Task: estimate the r2SCAN result for Pd5Mn3 (110) (Cmmm) (half a plane of MnPd termination above Pd).
Answer: work function φ 4.19 eV

Task: estimate the r2SCAN result for Pd7Ni3 (010) (C2/m) (Pd7Ni3 termination above Pd7Ni3).
Answer: work function φ 4.84 eV

Q: What does r2SCAN give for the (011) surface of ZnMnCrS4 (Imma) (ending in Zn over 3 S)?
A: The work function φ is 5.79 eV.

Q: What does r2SCAN give for the (101) surface of Ba3ZrRuO7 (I4mm) (ending in Ba over O, Ba and O)?
A: The work function φ is 1.85 eV.